| formula | symmetry | case | method | remark | result |
|---|---|---|---|---|---|
| AlN | P63mc, No. 186 | ordered alloy with Bi substituting for 1 of 8 N atoms, B4 parent lattice, cell formula Al8N7Bi, cell symmetry P3m1, total charge 0, tensile axis [0001], uniaxial stress conditions | r2SCAN | - | shortest interatomic distance d(Al–N) at the highest stress for pairs that were neighbours before straining 1.9 Å; longest Al-N distance at maximum stress among pairs that are neighbours in the undeformed lattice 2.40 Å; shortest interatomic distance d(Al–Bi) at the highest stress for pairs that were neighbours before straining 2.46 Å; longest Al-Bi distance at maximum stress among pairs that are neighbours in the undeformed lattice 2.59 Å |
| amorphous InZnO_x (In/Zn = 1/5) | - | O atom (bonded to 4 Zn; 3.83 Å from the defect) at interstitial H (charge -1; as a hydroxyl; nearest metals Zn at 2.4 Å, Zn at 2.5 Å, Zn at 2.7 Å, Zn at 2.8 Å and In at 2.8 Å) | r2SCAN | not checked against measurements; a learned potential made the glass; it may ionize in a larger cell; metals trap two of the electrons, and in HSE06 such forms are almost never as stable as charge +1; includes a lasting rearrangement of the glass; without the cell's charged background, about 0.2 eV higher per unit of positive charge; with the core hole its sign may differ | initial-state O 1s core-level binding energy shift relative to the O average in the defect-free film -0.62 eV; initial-state chemical shift of the O 1s XPS binding energy from the same atom's defect-free value 0.01 eV |
| m-ZrO2 | - | substitutional N on the O site, 3-fold Zr-coordinated O site, mean distance 2.09 Å, total magnetic moment 0 μB for q = +5 and 1 μB for q = +4 | r2SCAN | it has rearranged away from the named sites; this method missed its lab check | (5+/4+) level relative to the valence band maximum 0.11 eV; (5+/4+) level's depth below the conduction band minimum 4.04 eV |
| fcc Cu Σ19(331)[1-10] STGB containing a solute H atom | - | most favorable interstitial site, 1 solute per 1.11 nm² of boundary | r2SCAN | this method missed its lab check | segregation energy from interstitial solution in bulk copper (negative when the solute is bound) -0.26 eV |
| borosilicate glass with four B to 15 Si (modelled as Si30B8O72) | - | reaction B-O + HCl → B-Cl + H-O of one molecule with one B-O bond, at one 1.37 Å bond picked for a low transition state, with the attacked B bonded to 3 O, and the leaving O to 1 B and 1 Si at an angle of 130° to the bond | transition-state theory on r2SCAN+rVV10 | not checked against measurements; the glass is a bond-switching model; the attacked bond doesn't fully break; no tunnelling or back reaction | log10 of the pre-exponential factor in s⁻¹ at 25 °C, including the zero-point contribution 12.3; log10 rate coefficient (s⁻¹, molecule already at the bond, 400 °C) 5.4; log10 of the reaction rate per bond in s⁻¹ at 400 °C, in equilibrium with the gas at 1 bar 2.2; log10 of the pre-exponential factor in s⁻¹ at 400 °C, including the zero-point contribution 12.0; log10 rate coefficient (s⁻¹, molecule already at the bond, 900 °C) 8.1; log10 of the reaction rate per bond in s⁻¹ at 900 °C, in equilibrium with the gas at 1 bar 3.8 |
| bare hexagonal La2O3(0001) | - | surface O atom (bonded to 4 La; 1.1 Å below the adsorbate-free surface's top heavy atom) beside reacted H2S (split into SH (on La) and H (on O)), coverage 0.83 per nm² | r2SCAN ΔSCF on r2SCAN+rVV10 geometries | its lab check passed, but had no case like this; the substrate's O line converged slowly; other products may be lower; a little less sure, as it converged slowly | O 1s binding energy shift relative to the substrate peak -0.27 eV; final-state (screening) contribution to the O 1s binding energy shift from the substrate line 0.07 eV |
| fluorinated α-Al2O3(0001), with 15.3 F per nm² | - | reaction Al(CF3COO)2* + F* + CF3COOH(g) → Al(CF3COO)3* + HF(g) at a top Al atom (originally bonded to 3 O and 3 F), 1.37 nm² cell | HSE06-D3(BJ)//r2SCAN+rVV10 | not checked against measurements; a state may be metastable | ΔE_uptake of the ligand -0.27 eV |
| amorphous In-Ga-Zn oxide (In:Ga:Zn = 2:2:1) | - | O atom (neighbours Ga at 1.84 Å (which has 4 O), Zn at 1.92 Å (4 O), In at 2.20 Å (6 O)), defect-free, quenched sample 7, 1 eV broadening, energy scale calibrated to ZnO's measured peak | r2SCAN with half a core hole | not checked against measurements; a learned potential made the glass | O K-edge XAS peak cross-section (1st of 4 peaks) 0.94 Mb; σ_peak (O K-edge, 2nd of 4 peaks) 0.98 Mb; O K-edge NEXAFS cross section at the 3rd of 4 maxima 0.90 Mb; peak absorption cross section σ_peak at the oxygen K edge (4th peak out of 4) 0.60 Mb |